First-principles data

perovskite YGaO3, (001) face, 7.9 Å film by DFT-HSE06 -> E_vac − E_VBM 7.1 eV
Hf3AlN2 (space group P63/mmc), Zn substituting for Al, 1 in 8 by MACE-MPA-0 (machine-learned potential) -> substitution energy 0.4 eV
Mn6Fe2Co (space group Immm) by MEAM (force field) -> bulk modulus K 151 GPa
SrN6 (space group Fddd), (010) surface, 14.4 Å film by DFT (LDA) -> E_vac − E_VBM 6.0 eV
Zr4PtCu, (100) film, about 10 Å thick, with Hf for the outermost Zr by DFT-PBEsol -> average distance from each atom to its closest neighbor 2.692 Å, geometric thickness (center to center of the outermost atoms) 8.060 Å, shortest interatomic distance between a substituted site and the remainder of the film 2.628 Å
alpha-divanadium pentoxide (space group Pmmn), (100) face, 7.1 Å film by HSEsol -> electron affinity χ 5.4 eV; vs expt.: V2O5 (Pmmn): electron affinity = 6.46 eV
LaAgO (space group P4/nmm) by DFT-r2SCAN -> computed energy of the lowest unoccupied state relative to the highest occupied state 0.000 eV
SrV4O10 (space group P-1) by PBEsol+DMFT -> maximum dynamically screened moment of a d shell in the paramagnetic state 0.896 μ_B, largest instantaneous d-shell moment m_inst 1.597 μ_B
La2Ir2RuNi (space group C2/m) by DFT-r2SCAN -> computed VBM–CBM gap 0.0 eV
Cs2LiAgBrCl3 (space group Pmm2) by N12 -> absorption edge at α = 10 μm⁻¹ 4.391 eV, spectral reflectance at 589 nm 8.196 %, real refractive index (589 nm) 1.802, extinction coefficient at 589 nm 0.000, real refractive index (193 nm) 2.338, extinction coefficient at 193 nm 0.438
chalcopyrite CuInS2 (space group I-42d), Be substituting for Cu, 1 in 8 by DFT-r2SCAN -> unit-cell parameter a 5.527 Å, c-axis length 11.08 Å, average distance from the dopant site to its 4 nearest neighbors 2.148 Å, change in average atomic volume -0.252 %
LiLuS2 (space group R-3m), As_{S}, 1 in 14 by DFT-r2SCAN -> total spin moment per cell 1 μ_B, maximum spin magnetic moment on a single atom 0.472 μ_B
La2Pd3InSi4 (space group P-4m2), neutral V_{Si} (site 3 of 3), 30-atom cell, from the pure elements by DFT-r2SCAN -> formation enthalpy 1.3 eV
Mg2Zn4In3GaO12 (space group Pm) by DFT-PBEsol -> average distance between In and its 5 nearest neighbours 2.120 Å, average distance between Ga and its 5 nearest neighbours 2.093 Å
Sc2VO5 (space group I-4), Ta_{V} (4-fold site), 1 in 5 by HLE17 -> total spin moment per cell 5.04 μ_B, maximum spin magnetic moment on a single atom 1.321 μ_B
InGa2As2Sb (space group Cm), neutral V_{Ga} (next to 3 As and 1 Sb), 36-atom cell, from the pure elements by DFT-HSE06 (remark: doubtful: it includes the strain energy of another functional's geometry) -> formation enthalpy 3.8 eV
SrNiSiN (space group P4/nmm), (100) face, 7.5 Å film by PBEsol+DMFT -> maximum dynamically screened moment of a d shell in the paramagnetic state 0.000 μ_B, largest instantaneous d-shell moment m_inst 0.705 μ_B, quasiparticle mass enhancement 1/Z 1.009
Sc2TiRu3Si3 (space group Amm2), (010) face, 11.6 Å film by DFT-r2SCAN -> work function φ 3.8 eV
L12 Fe3Pt (space group Pm-3m), Na_{Fe}, 1 in 24 by DFT-r2SCAN -> average distance from the dopant site to its 12 nearest neighbors 2.736 Å, change in average atomic volume 1.491 %
Ca6Sc2Cu3Au5 (space group I4mm) by SevenNet-0 (machine-learned potential) -> frequency of the highest optical mode at Γ in the computed cell 191.5 cm⁻¹, excess enthalpy over a mechanical mixture of P4/mmm Ca3ScAu4 and P4/mmm Ca3ScCu4 0.794 meV atom⁻¹
ScVO3 (space group R-3), (11-20) face, 5.1 Å film by DFT-r2SCAN -> electronic DOS in a window of about ±0.2 eV centered on the Fermi energy 0.209 states/eV per atom, DOS spin polarization near EF 100 %, maximum spin magnetic moment on a single atom 1.893 μ_B
Cd6STe5 (space group P3m1), As substituting for Te (site 1 of 5), 1 in 15 by DFT-HSE06 (remark: doubtful) -> computed largest energy gap near the Fermi level 0.993 eV
La3Cu2Zn7 (space group C2/m), (100) surface, 8.8 Å film by DFT-PBEsol -> surface energy per unit area 1.1 J m⁻²
Pt7Cu (space group Fm-3m), Pb_{Pt} (next to 2 Cu and 10 Pt), 14.3% Pb by DFT-HSE06 -> electronic DOS in a window of about ±0.4 eV centered on the Fermi energy 0.550 states/eV per atom